Computed values

1. Ir in Fm-3m, solute Mo on the (111) surface, unreconstructed, with the B step (close-packed, with a triangular microfacet), on the vicinal (332) surface with terraces 12.5 Å wide, one Mo per 8.1 Å of step, with Mo in place of a top-layer Ir atom at the step's foot: DFT-PBEsol Δz above the unrelaxed step-edge atoms -2.11 Å, lateral distance from the unrelaxed step edge (positive towards the lower terrace) 0.82 Å, d_min(Mo-Ir) 2.61 Å
2. nickel monoaluminide in No. 221, atomic hydrogen adsorbed on the (110) surface, unreconstructed vicinal (5 4 -1), [1-11] step edges, 10.5 Å wide terraces, linear coverage of one H per 9.9 Å of step, step site with 1 foot Ni and 1 terrace Ni neighbours: DFT-PBEsol Δz above the unrelaxed step-edge atoms -1.11 Å, lateral distance from the unrelaxed step edge (positive towards the lower terrace) 2.58 Å, d_min(H-Ni) 1.67 Å
3. copper in No. 225, Pb solute atom at the (111) surface, Pb adatom bound to the {100}-microfaceted (A) step of unreconstructed (557), terrace width 12.4 Å, Pb spacing 7.6 Å along the step: DFT-PBEsol Δz above the unrelaxed step-edge atoms 0.24 Å, lateral distance from the unrelaxed step edge (positive towards the lower terrace) 2.34 Å, d_min(Pb-Cu) 2.69 Å